Computed values

Task: estimate the r2SCAN+SOC result for Pt₅CuP (platinum copper phosphide) [P4/mmm, #123].
Answer: density of states within about 0.4 eV of the Fermi level 0.688 states/eV per atom

Q: What does r2SCAN+SOC give for Nb₂TiC₃ (niobium titanium carbide) [C2/m, #12]?
A: The density of states within about 0.4 eV of the Fermi level is 0.325 states/eV per atom.

Q: What does r²SCAN give for VB3 [C2/m]?
A: The density of states within about 0.4 eV of the Fermi level is 0.178 states/eV per atom, the shear modulus (Hill average) is 252.9 GPa, the Young's modulus (Hill average) is 580.7 GPa, the Poisson's ratio (Hill average) is 0.148, the longitudinal speed of sound in a polycrystal is 11.67 km/s and the transverse speed of sound in a polycrystal is 7.503 km/s.

Task: estimate the LDA result for a V(In)× center (12-fold site) in Sc-Ir-Pt-In compound Sc₂IrPtIn₄ [Amm2, #38] (supercell size: 24 atoms).
Answer: density of states within about 0.4 eV of the Fermi level 0.544 states/eV per atom

Q: What does r2SCAN+SOC give for LaZnSi (lanthanum zinc silicide) [P-6m2, #187]?
A: The density of states within about 0.4 eV of the Fermi level is 0.595 states/eV per atom.

Task: estimate the HSE12s result for a V(Sn)× center in Nb-Pt-Sn compound NbPt₆Sn [P4/mmm, #123] (supercell size: 32 atoms).
Answer: density of states within about 0.4 eV of the Fermi level 0.290 states/eV per atom

Q: What does r2SCAN+SOC give for a Ga(Mg)× center in Mg-Ag-Ga compound Mg₂AgGa₈ [P4/mmm, #123] (supercell size: 33 atoms)?
A: The density of states within about 0.4 eV of the Fermi level is 0.350 states/eV per atom.

Q: What does SOGGA give for Ni₂AlB₂ (nickel aluminum boride) [P2/m, #10]?
A: The density of states within about 0.4 eV of the Fermi level is 0.247 states/eV per atom.

Task: estimate the WC result for Bi substituting for Al in beta1-Cu3Al [Fm-3m] (1 in 8).
Answer: density of states within about 0.4 eV of the Fermi level 0.268 states/eV per atom

Q: What does r2SCAN+SOC give for Sr₂PtNi₃Sb₄ (strontium platinum nickel antimonide) [P-4m2, #115]?
A: The density of states within about 0.4 eV of the Fermi level is 0.541 states/eV per atom.

Task: estimate the LDA result for a V(In)× center (6-fold site) in In₅GaS₈ (indium gallium sulfide) [I-4, #82] (supercell size: 28 atoms).
Answer: density of states within about 0.4 eV of the Fermi level 0.115 states/eV per atom

Task: estimate the HSE result for Ga substituting for In (12-fold site) in Sc3Rh2In4 [P-6] (1 in 12).
Answer: density of states within about 0.4 eV of the Fermi level 0.407 states/eV per atom